DFT results

## CsF₆NaPb in P312, neutral Hᵢ, 27-atom cell
GW (G0W0 from r²SCAN) results
remark: doubtful
computed max. energy gap near EF: 3.841 eV

## Ir₂RhVY₂ in C2/m
LAK results
remark: doubtful: it includes the strain energy of another functional's geometry
formation energy referenced to the R3̄m phases of Y₂VIr₃ and Y₂VRh₃: -7.438 meV atom⁻¹

## ClI₂Li₃ in Imm2, neutral Va_Cl, 30-atom cell, from the pure elements
PBEsol results
defect formation enthalpy ΔHf: 4.60 eV

## Al₂Mn₃Re in Amm2
HSE06 results
remark: doubtful: it includes the strain energy of another functional's geometry
formation energy referenced to the I4/mmm phases of Mn₂Al and Re₂Al: 11.60 meV atom⁻¹